Formula	System	Functional	Remark	Result
gas-phase insertion pathway from SiCl$_4$ + GeH$_2$ to GeH$_2$ClSiCl$_3$	-	CCSD(T)//ωB97X-D3(BJ)	-	reaction enthalpy at 298 K -152.0 kJ/mol
the gas-phase reaction CoCp(CO)2 + Si(OH)(OSiH3)3 → Co(OH)(CO)2 + Si(OSiH3)3(cyclo[CHCHCHCHCH])	second reactant: a molecular model of a lone silanol; surface modeled: silica	ωB97M-V//ωB97X-D3(BJ)	not checked against measurements	reaction enthalpy at 298 K 213.8 kJ/mol; Gibbs energy of reaction at 100 °C and 1 bar 205.2 kJ/mol; Gibbs energy of reaction at 200 °C and 1 bar 202.5 kJ/mol; Gibbs energy of reaction at 300 °C and 1 bar 199.5 kJ/mol; Gibbs energy of reaction at 400 °C and 1 bar 196.5 kJ/mol
gas-phase oxidative addition of HI to Cu(acac) to give CuH(acac)I	acac: acetylacetonate	PW6B95-D3(BJ)//ωB97X-D3(BJ)	the same calculation in ωB97M-V missed its lab check on transition metals' reaction enthalpies; a species has a lower, rearranged form; a species is a high-lying triplet, not what would really form	reaction enthalpy at 298 K 77.1 kJ/mol
the gas-phase protolysis Mo(OH)Cl4 + H2O → Mo(OH)2Cl3 + HCl	-	r2SCAN-D4//ωB97X-D3(BJ)	the same calculation in ωB97M-V missed its lab check on transition metals' reaction enthalpies	reaction enthalpy at 298 K -3.2 kJ/mol